We ran rev-vdW-DF2//r2SCAN+rVV10 on tetrakis(dimethylamido)hafnium adsorbed on a full inhibitor layer of (dimethylamino)trimethylsilane (bound by SiMe3(NMe2) + H* → SiC3H9* + C2H7N; 0.7 per nm²) on methylated amorphous SiO<sub>2</sub> with 2.8 Si-CH<sub>3</sub>/nm² and 1.4 OH/nm² (model of SiOCH) (1.45 nm² of surface per supercell) (remark: not checked against measurements; one patch of a glass that a learned potential made; the slab may have a lower form) and found that its molecular adsorption energy (negative if bound) is -0.77 eV.